Ti at the Σ7 (321)[-111] symmetric tilt grain boundary in fcc Cu, substituting for Cu, 1.05 solute atoms per nm²
functional: r2SCAN
minimum Ti-Cu internuclear distance: 2.53 Å
Bader partial charge on the Ti solute: 1.44 e
Δδn (normal expansion, relative to clean GB): 0.02 Å